{"compound": "film of hexagonal La(0001) on AlGaAs2(100) [zincblende (110)]", "method": "r2SCAN+rVV10", "shortest interatomic distance across the interface [Å]": 2.94, "interface dipole (ID) [eV]": -1.13}
{"compound": "film of Li3TaO4(20-1) on BaTe3(100)", "method": "r2SCAN+rVV10", "W_sep [J/m²]": 0.66, "shortest interatomic distance across the interface [Å]": 2.58, "interface dipole (ID) [eV]": -0.02}
{"compound": "NdZn(100)/ThCl4(001) contact", "method": "r2SCAN+rVV10 with HSE06 band edges", "remark": "this method failed a lab check: a barrier's change between two metals on one substrate; 4f levels left out", "n-type SBH [eV]": 0.46, "p-type SBH [eV]": 4.62}
{"compound": "Ge(111)/LuPO4(100) interface", "method": "r2SCAN+rVV10 with HSE06 band edges", "valence band lineup (Ge measured from LuPO4) [eV]": 4.06, "conduction band lineup (Ge measured from LuPO4) [eV]": -3.56}
{"compound": "selenium substitution for arsenic at the TiN(001)/In0.5Ga0.5As(001) interface", "system": "1.44×10¹⁴ atoms/cm²", "method": "DFT-r2SCAN", "remark": "an idealized interface; this method failed its lab check on Si and Ge", "substitutional impurity energy on the arsenic site in the bulk region of In0.5Ga0.5As, referenced to the principal interface site [eV]": 1.16, "energy for As-site substitution in the seventh In0.5Ga0.5As atomic plane with respect to the main interfacial site [eV]": 1.05, "E(As site, In0.5Ga0.5As atomic layer 3) − E(main interface site) [eV]": 0.73, "energy on the As site in the first atomic layer of In0.5Ga0.5As relative to the main interface site [eV]": 0.00}
{"compound": "ScTaO4(110)/tetragonal GeO2(100) interface", "method": "r2SCAN+rVV10 with HSE06 band edges", "valence band lineup (ScTaO4 measured from GeO2) [eV]": -0.42, "conduction band lineup (ScTaO4 measured from GeO2) [eV]": 1.62}
{"compound": "Mo3Os/SiGe(110) interface", "method": "DFT-r2SCAN", "interface energy per unit area [J/m²]": 0.81}
{"compound": "MgO(110) (rock salt type)–Ir(111) interface", "method": "r2SCAN+rVV10", "interfacial separation [Å]": 2.26}
{"compound": "film of fcc Co(110) on rhombohedral GeTe(11-20)", "method": "r2SCAN+rVV10", "shortest interatomic distance across the interface [Å]": 2.30, "interface dipole (ID) [eV]": 0.10}
{"compound": "Ru3W on amorphous ZrO2", "method": "DFT-r2SCAN", "remark": "a learned potential made the glass", "work function of the metal surface exposed by separating the interface [eV]": 4.424, "work of separation with slabs frozen at the interface geometry [J/m²]": 2.267}
{"compound": "film of Hf5Al3N(0001) on PrNbO4(22-1)", "method": "r2SCAN+rVV10", "remark": "this method failed a lab check: work of separation", "W_sep [J/m²]": 2.34}
{"compound": "Nb3Au2 on diamond(110)", "method": "DFT-r2SCAN", "interface energy per unit area [J/m²]": 3.40}